Simulation summary

crystal	space group	case	functional	remark	result
niobium manganese germanide (Nb2Mn3Ge)	R-3m	Ta substituting for Nb (TaNb), doped with 6.25% tantalum	PBEsol	-	near-Fermi-level density of states (DOS, window half-width ≈ 0.4 eV) 1.044 states/eV per atom; degree of spin polarisation around EF 43.78 %; net μ_spin per cell 23.62 μB; largest atomic spin magnetic moment 1.115 μB
hafnium tungsten oxide (HfWO5)	Pm	neutral missing W atom (VW) (site 2 of 2), 28-atom supercell, referenced to the pure elements	PBEsol	doubtful: the cell isn't fully relaxed	E_f 15.79 eV
A15 AuV3	-	Mg substituting for Au (Mg(Au)), 1 in every 8 substituted	r2SCAN+SOC	-	substitutional energy 1.69 eV
copper cadmium aluminum sulfide (CuCdAlS3)	Cm	-	r2SCAN	-	unit cell dimension a 12.81 Å; b 3.835 Å; unit-cell edge length c 5.529 Å
tantalum vanadium carbide (TaV5C4)	C2/m	-	WC	doubtful: it includes the strain energy of another functional's geometry	E_f -0.55 eV/atom
NaK3H4S4	P1	-	DD-r2SCANH	-	strong-absorption edge at α = 10 × 10⁴ cm⁻¹ 7.142 eV; reflectivity at 589 nm 4.178 %; refractive index at 589 nm 1.514; extinction coefficient at 589 nm 0.000; refractive index at 193 nm 1.802; extinction coefficient at 193 nm 0.119
strontium hafnium platinum oxide (Sr2HfPtO6)	C2/m	neutral missing O atom (VO) (5-fold site), 30-atom supercell, referenced to the pure elements	r2SCAN	-	E_f 3.11 eV
cadmium indium tin arsenide (CdIn2SnAs4)	I-42m	Pb substituting for Sn (PbSn), 1 in every 4 substituted	r2SCANh	doubtful: the run may have ended in a false, metastable or unconverged electronic or spin state	calculated ε(lowest unoccupied) − ε(highest occupied) 0.042 eV